Calculations on the reaction SbH3(g) → SbH2* + H* (dissociative adsorption) at two bonded surface atoms (bare Si and bare Si) on otherwise H-terminated Si(110) (1.25 nm² cell) with r²SCAN+rVV10 (remark: this method missed its lab check on barriers) yield an energy barrier measured from the adsorbed state of 0.12 eV, an E$_{TS}$ − E(separated reactants) of -0.42 eV and a backward reaction barrier of 2.36 eV.
With rev-vdW-DF2//r²SCAN+rVV10, we obtain for the reaction O-H* + O-AlMe(OiPr)* → (O)2Al(OiPr)* + CH4 (later ligand exchange; following O-H* + AlMe2(OiPr) → O-AlMe(OiPr)* + CH4; the grafted Al is bonded to one O and one OH of the surface) on amorphous SiO$_2$ with 4.1 OH/nm² (1.45 nm² cell) (remark: r2SCAN+rVV10 missed its lab check on barriers; a higher saddle may lie on the way; one patch of a glass that a learned potential made) an E$_a$ of 0.92 eV.